HfTi5C4 (space group Cm) by r²SCAN -> mean ε2 of the transitions between bands from 800 to 2500 nm 22.0, mean absorption of a small sphere in water from 700 to 1350 nm 5.9 μm² per μm³, mean absorption of a small sphere in water from 400 to 700 nm 14.9 μm² per μm³
DyInO3 (space group Pnma) by HSE06 (remark: 4f levels left out) -> calculated least direct gap 4.26 eV, calculated band gap with spin-orbit coupling 4.25 eV
monoclinic K₃In₄Bi₄ (space group C2/m) by PBEsol -> phonon-limited resistivity at 300 K 191.2 μΩ cm
tetragonal AlGe₂Sb (space group I-42d), temperature: 300, mass of: Al, mass: 69.7 by Boltzmann equation in r2SCAN+rVV10, with Al's mass set to 69.7 -> mean lattice thermal conductivity at 300 K by the Boltzmann equation in r2SCAN, with one element's mass changed 18.75 W/(m K), lattice thermal conductivity in its best direction at 300 K by the Boltzmann equation in r2SCAN, with one element's mass changed 19.36 W/(m K), lattice thermal conductivity in its worst direction at 300 K by the Boltzmann equation in r2SCAN, with one element's mass changed 17.54 W/(m K), ratio of the best direction's lattice thermal conductivity to the worst's at 300 K by the Boltzmann equation in r2SCAN, with one element's mass changed 1.10, mean lattice thermal conductivity with one isotope of each element at 300 K by the Boltzmann equation in r2SCAN, with one element's mass changed 19.31 W/(m K), mean width of the phonons, as a share of their frequency, at 300 K by the Boltzmann equation in r2SCAN, with one element's mass changed 0.60 %